Calculated properties

Crystal; Space group; Theory; ΔEf [eV per atom]
TaNb2Se5; C2/m; r²SCAN+rVV10; -0.90
Co2Ni; P-3m1; r²SCAN+rVV10; 0.01
Rb2CaMn4P4; I4/mmm; r²SCAN+rVV10; -0.76
SrMn3O4; P21; r²SCAN+U; -2.23